Simulation summary

Q: What does rev-vdW-DF2 give for CH₃N(C)CH₂CN(CH₂)CH₃ on Ni(111)?
A: The shortest C-Ni distance (adsorbate C, surface Ni) is 1.85 Å, the shortest N-Ni distance (adsorbate N, surface Ni) is 1.99 Å, the maximum C–N bond distance in the adsorbate is 1.48 Å and the d(C–C) in the adsorbate is 1.54 Å.